DFT results

CoSi2 (cobalt disilicide) (Fm-3m), vacancy-assisted Cu migration, Si-substitutional, in a pair with V_Si, rich limits at Δμi = 0 or zero vacancy formation energy, whichever is reached first, without other compounds by DFT-r2SCAN (remark: this method missed its lab check; a structure wasn't relaxed in its final electronic state; diffusion in real samples may be far faster) -> activation energy of diffusion with equilibrium vacancies (Co-rich) 3.04 eV, activation energy of diffusion with equilibrium vacancies (Si-rich) 3.66 eV
CuAl2 (copper dialuminide) (I4/mcm), vacancy-assisted Cr migration, Al-substitutional, in a pair with V_Al, rich limits at Δμi = 0 or zero vacancy formation energy, whichever is reached first, without other compounds by RPBE on r2SCAN geometries (remark: the same calculation in r2SCAN missed its lab check; an upper bound; diffusion in real samples may be far faster) -> activation energy of diffusion with equilibrium vacancies (Cu-rich) 1.65 eV, activation energy of diffusion with equilibrium vacancies (Al-rich) 1.87 eV